Simulation summary

DFT (PBEsol) predicts that orthorhombic CuRh (space group Pmma) (uniaxial strain ε = +2.4% along [010]) has a net magnetization of 0.4 μ_B/atom.
DFT (PBE) predicts that Co2Pt2PdNi (space group C2/m) (at 6 GPa) has a net magnetization of 0.9 μ_B/atom.
r2SCAN meta-GGA gives monoclinic Co<sub>2</sub>Na<sub>2</sub>O<sub>6</sub>Se (space group C2/m) a net magnetization of 0.0 μ_B/atom.
DFT (PBE) gives tetragonal CGa<sub>2</sub>Mn<sub>6</sub>N (space group P4/mmm) (uniaxial strain ε = -1.5% along [001]) a net magnetization of 0.7 μ_B/atom.
DFT (PBE) gives β-Co a net magnetization of 1.6 μ_B/atom. Experimentally, Co (Fm-3m) has a saturation moment per atom of 1.7 μB (close-packed cubic).
r2SCAN meta-GGA gives cubic LaMnO<sub>3</sub> a net magnetization of 0.8 μ_B/atom.
DFT (PBE) gives monoclinic Mn<sub>3</sub>O<sub>8</sub>Ru (space group Pm) (uniaxial strain ε = +0.8% along [100]) (remark: not the ground state; doubtful) a net magnetization of 0.6 μ_B/atom.
r²SCAN+rVV10 gives monoclinic Ge<sub>4</sub>SiSn<sub>2</sub>V (space group Pm) (using the Sn<sub>2</sub>PbSiGe<sub>4</sub> cell parameters) a net magnetization of 0.2 μ_B/atom.